r²SCAN run on Nb2N in P-31m, Ga_i diffusion (remark: not checked against measurements) finished: migration barrier (within the (001) plane) = 1.84 eV, migration barrier (in all three dimensions) = 3.13 eV, solution energy at the highest saddle (against bulk Ga) = 6.16 eV, energy of the true interstitial above the lowest form, where it takes a host atom's site = 0.50 eV, migration barrier as a true interstitial, never resting on a host atom's site = 1.34 eV
HSE06-D3(BJ)//r2SCAN+rVV10 run on low-cristobalite SiO2(101) with 4.9 single silanol groups per square nanometre, reaction O-La(C5H5)2* + O3 → O-La(C5H5)(C5H5O3)* (oxidant's insertion; following O-H* + LaCp3 → O-La(C5H5)2* + CpH; the grafted La is bonded to two O and two OH of the surface), 1.63 nm² cell (remark: not checked against measurements) finished: reaction energy (from the separated reactants to the product, at the best site found) = -1.13 eV
r²SCAN run on amorphous indium zinc oxide with an atomic In:Zn ratio of 2:1, O atom (bonded to 3 In at 2.05 to 2.08 Å), defect-free, quenched sample 8 (remark: such values missed their lab check; a learned potential made the glass) finished: quadrupole coupling C_Q of ¹⁷O = 5.90 MHz, field-gradient asymmetry η = 0.35
r2SCAN+rVV10 run on otherwise H-covered Si(111), band of the bend of SiH bonded to three Si (4 modes per cell) beside the reacting site before the step B2H6(g) → BH3* + BH3(g) (at two neighbouring top atoms (bare Si and bare Si)), 1.2 nm² cell (remark: not checked against measurements) finished: infrared intensity (per cell, field normal to the surface) = 0.0 km/mol
HSE06 run on m-HfO2, N_O–Sc_Hf complex, in its lowest form at each charge (remark: the spin is unsure; not checked against measurements) finished: transition level above valence band (+2/+1) = 1.66 eV, pressure coefficient of the transition level's height above the valence band (+2/+1) = -1 meV/GPa, pressure coefficient of the transition level's depth below the conduction band (+2/+1) = 2 meV/GPa
optB88-vdW on rev-vdW-DF2 geometries run on bare (10-10) surface of GaN, ordered monolayer of the carboxylic acid C7H5F9O2 (R-COOH → RCOO* + H*, R = 1H,1H,2H,2H-perfluorohexyl, H* on a surface anion), 2.03 molecules per nm², 1 per cell (remark: not checked against measurements) finished: reaction energy per molecule (from the uncoated surface and the gas, negative if favourable) = -4.38 eV
rev-vdW-DF2 run on bare Mo(110), band of the wag of H bonded to B and Mo (2 modes per cell) at the reacting site after the step BH3 → BH2* + H*, 1.1 nm² cell (remark: not checked against measurements; the product may have lower forms) finished: infrared intensity (per cell, field normal to the surface) = 0.0 km/mol
rev-vdW-DF2 run on lone N ad-atom directly on InP(110), with no layer in between (remark: not checked against measurements; a lower site may have been missed; the adatom is metastable, as it's lower once it enters or rearranges the surface) finished: adsorption energy from the free atom (negative if bound) = -3.322 eV
LDA run on Be/Ti co-doped zinc-blende GaN (8.33% Be and 8.33% Ti, as fractions of cation sites), stress-free, one quasi-random Ga40Be4Ti4N48 cell (remark: not checked against measurements) finished: lattice constant a = 4.423 Å
r2SCAN on HSE06 geometries run on sinoite (Si2N2O), Cr_Si defect, charge 0, spin 1, about C1 symmetry, nucleus: N with 2 Si at 1.71 Å and 1 Cr at 1.83 Å, 1.83 Å from the atom with the most spin finished: quadrupole coupling eQVzz/h of ¹⁴N = -1.40 MHz, net spin on the atom (in its Voronoi cell) = 0.029 electrons
ωB97M-V/SMD//B3LYP-D4 with no outer waters run on aqueous-phase [Cu(C10H8N2)(H2O)4]2+, octahedral, doublet, ligand bound by 2 ring N; ligand, in any protonation state: 2,2′-bipyridine finished: HOMO energy = -9.382 eV, LUMO energy (may be a diffuse state) = -0.699 eV, continuum solvation energy = -730.8 kJ/mol, dipole moment (about the center of mass) = 5.29 D
ωB97M-V//ωB97X-D3(BJ) run on reaction SnCl2(g) + SiH2Cl2(g) → Sn(SiHCl2)Cl(g) + HCl(g) (remark: not checked against measurements) finished: activation enthalpy at 298 K (from separated reactants, singlet path) = 142.7 kJ/mol
r2SCAN ΔSCF on r2SCAN+rVV10 geometries run on pristine β-Si3N4(0001), O atom (bonded to C; O-C 1.14 Å; one of 3 alike) of intact adsorbed Mo(CO)6, coverage 0.67 per nm² (remark: not checked against measurements; the surface is metastable, as it has a lower form; at best metastable, as a reacted form is lower) finished: core-level O 1s binding-energy shift (relative to O bonded to C in gaseous hexacarbonylmolybdenum) = -0.93 eV, initial-state part of the O 1s shift (relative to O bonded to C in gaseous hexacarbonylmolybdenum) = 0.15 eV, final-state (screening) part of the O 1s shift (relative to O bonded to C in gaseous hexacarbonylmolybdenum) = -1.08 eV
r2SCAN molecular dynamics run on BN, recoiling B atom, hexagonal BN structure, bonded to 3 N, 192-atom cell at 0 K, at r2SCAN+rVV10's lattice, kicked along [-1 0.31 0.69 0.57], 47° from pointing at a bonded neighbour, on a line that passes 0.8 Å from the N atom 4.0 Å ahead, one trajectory after a recoil of 42.8 eV finished: number of vacant B sites left = 1, number of vacant N sites left = 1, number of atoms left out of place (interstitial, shifted or on another element's site) = 3, number of atoms that took a like atom's site = 0.00, final distance of the struck atom from its site = 2.9 Å
HSE06 run on In dangling bond (backed by two P and one O) with added OH near the interface of HfO2 on In-terminated InP(001), 1.0 Å into the InP from interface 2, the lower cation-terminated (001) face of InP against HfO2 (remark: one site in one model; the carrier is trapped on other atoms nearby; the site was built around H, so may be tight; a lower structure may be missing; the passivant also bonds to other atoms; its depth differs with its charge; not checked against measurements) finished: binding energy (positive if bound) relative to a free OH radical (charge 0 before and after) = 3.60 eV
HSE06 run on Zn_i near the a-HfO2/a-InGaZn4O7 interface, 7.1 Å into the amorphous InGaZn4O7 from interface 2, bonded to 4 O + 1 Zn at charge +2 (remark: one site in one model) finished: net spin moment (charge state +2) = 0.00 μB, length of the Zn atom's shortest bond, to O (charge state +2) = 1.928 Å, intrinsic atomic orbital (IAO) charge of the Zn atom (charge state +2) = 1.47 e
HSE06 run on corundum (Al2O3), Zn_Al–V_O complex, charge 0, spin 1/2, about C1 symmetry, nucleus: Al with 5 O at 1.79 to 1.98 Å, 2.79 Å from the atom with the most spin finished: quadrupole coupling eQVzz/h of ²⁷Al = 6.05 MHz, field-gradient asymmetry η = 0.37, net spin on the atom (in its Voronoi cell) = 0.082 electrons, net s spin on the atom (in its PAW sphere) = 0.003 electrons, net p spin on the atom (in its PAW sphere) = 0.008 electrons, net d spin on the atom (in its PAW sphere) = 0.006 electrons
HSE06 run on monoclinic ZrO2 in P21/c, La on Zr's site next to Ta on Zr's site, charge -1, spin 1/2, about C1 symmetry, nucleus: Zr with 7 O at 2.02 to 2.29 Å, 3.96 Å from the atom with the most spin (remark: hardly checked against measurements for such a metal; the isotropic part is numerically unsure by about 3 MHz; the isotropic part lacks core polarization) finished: isotropic ⁹¹Zr hyperfine coupling a = 4.51 MHz
HSE06 on r2SCAN geometries run on amorphous gallium zinc oxide with an atomic Ga:Zn ratio of 1:1, Ga atom (bonded to 5 O; 3.37 Å from the defect) at interstitial H (charge +1; as a hydroxyl; nearest metals Zn at 2.5 Å, Ga at 2.5 Å, Zn at 2.5 Å, Zn at 2.6 Å and Ga at 2.8 Å) (remark: such values missed their lab check; a learned potential made the glass; includes a lasting rearrangement of the glass) finished: quadrupole coupling C_Q of ⁷¹Ga = 11.2 MHz
HSE06 run on 4H-SiC in P6_3mc, B_Si–Mg_Si complex, 4H polytype, charge 0, spin 3/2, on the quasi-cubic site of Si and the quasi-cubic site of Si, about C1 symmetry, nucleus: B with 4 C at 1.67 to 1.77 Å, part of the defect, 1.67 Å from the atom with the most spin (remark: the ground state is unsure; in a test radical the isotropic part was over 25% off the all-electron value) finished: isotropic ¹¹B hyperfine coupling a = -7.32 MHz, axial ¹¹B hyperfine coupling b (A∥ = a + 2b) = 0.68 MHz
PBE0-D3(BJ)/SMD//B3LYP-D4 run on reaction of Si(OH)3-OH with water, assisted by H3PO4, that cleaves its Si-O bond in aqueous solution, 3 further explicit waters, etchant at 1 mol/L, associative path (remark: this method missed its lab check) finished: Gibbs energy of the reactant complex relative to the separated reactants (25 °C) = 6.1 kJ/mol
RPBE run on Ga at the coincidence interface of Cu(111) with Ti-terminated TiN(111), one solute atom per 0.66 nm², matched at 4:3 surface cells, rotated by 30°, TiN strained by -2.4% and -2.4% (remark: not checked against measurements; an idealized interface, with no sites tried inside the TiN) finished: segregation energy from a substitutional site in bulk Cu (negative if bound) (most stable site) = -0.28 eV
RPBE//rev-vdW-DF2 run on Mo/N-terminated β-Mo2N(001) with adsorbed Mo(NH3)I2 (remark: the same calculation in rev-vdW-DF2 missed its lab check; some starts fell apart, so it may be short-lived) finished: formation energy (against Mo(s), HI(g), NH3(g) and H2(g)) = -2.64 eV
r2SCAN+rVV10 run on adsorbed Zn cluster of size n = 4 on Ta(110), lowest form found, unreacted with the surface (remark: this method missed its lab check) finished: binding energy per atom against isolated adatoms (positive if bound) = 0.09 eV, energy to detach one atom as an isolated adatom = 0.14 eV, energy per atom relative to the bulk metal = -0.38 eV, binding energy per atom against free atoms (positive if bound) = 2.06 eV, energy to split into adsorbed clusters of 2 and 2 atoms = 0.22 eV